Computed values

HSE06 gives a Cd_Zn center in zinc telluride (1/16 substitution) a theoretical largest eigenvalue gap in the neighborhood of the Fermi level of 1.993 eV and a theoretical energy gap between occupied and unoccupied states of 1.993 eV. In experiments on undoped ZnTe (sphalerite, F-43m), the band gap is 2.25 eV (at Γ).
PBE predicts that a (100)-oriented ordered Si0.5Ge0.5 surface [Pmna, orthorhombic] (hydrogen-terminated film, 6.0 Å thick) has a VBM depth below vacuum of 4.76 eV.
r2SCAN predicts that ordered Ga0.2Al0.8As0.2Sb0.8 [P1, triclinic] has an average volume per atom of 28.0 Å^3/atom.
HSEsol gives a (100)-oriented ordered AlP0.5As0.5 surface [Pmn2_1, orthorhombic] (7.9 Å thick film) a theoretical E_g^dir of 1.905 eV.
r2SCAN+D3(BJ) gives a sheet of brucite MgH2O2 [P-3m1, trigonal] (1 ML) a thickness between the outermost atoms of 3.981 Å and a lattice parameter a of 3.115 Å.
r2SCAN predicts that chromium tetraboride [Immm, orthorhombic] has a theoretical energy gap of 0.00 eV.
LDA gives a sheet of yttrium monochloride [R-3m, rhombohedral] (2 monolayers) a cleavage energy of 0.19 J m-2.
LDA predicts that Pb2HfTiO6 [I4/m] (remark: doubtful) has an orientationally averaged effective hole mass (harmonic average) of 0.715 mₑ.
GFN1-xTB (tight binding) gives a neutral Vac_Ge center (next to 3 Ge and 1 Si) in ordered Ge2.5Si0.5C [P3m1, trigonal] (calculated in a cell of 32 atoms) a mean density of states in a window of roughly ±0.4 eV centred on E_F of 0.188 states/eV per atom.
WC gives a (10-10)-oriented zirconium(III) nitride surface [P6_3/mmc, hexagonal] (5.5 Å thick film) an electron work function of 3.47 eV. Measurements on ZrN (Fm-3m) find a work function of 3.9 eV.
MACE-MPA-0+D3(BJ) (machine-learned potential) predicts that a neutral Zn interstitial in MgZn2O3 [P3m1] (under +0.75% of biaxial strain in the (0001) plane ({111} on the underlying cubic axes), 24-atom cell, from the pure elements) has an energy of formation of 3.41 eV.
r2SCAN predicts that a (100)-oriented barium zirconium oxide surface [I4/mcm, tetragonal] (6.0 Å thick film) has a surface energy per unit area of 1.12 J m-2.
PBE gives CoNiGeSi [P4mm, tetragonal] (remark: doubtful: it includes the strain energy of another functional's geometry) a formation energy of -0.26 eV/atom.
PBE predicts that a neutral Vac_Ti center in ilmenite-type zinc metatitanate [R-3, rhombohedral] (40 atoms per supercell, pure elements as reference) (remark: doubtful: it includes the strain energy of another functional's geometry) has an energy of formation of 13.88 eV.
PW91 predicts that B-Nb2O5 [C2/c] has a theoretical largest eigenvalue gap in the neighborhood of the Fermi level of 2.421 eV and a theoretical energy gap between occupied and unoccupied states of 2.421 eV. Experiment gives Nb2O5 (phase not stated) a band gap of 3.49 eV.
PBE gives a (100)-oriented NbMnGe4 surface [C2/m, monoclinic] (16.8 Å thick film) a theoretical energy gap of 0.00 eV.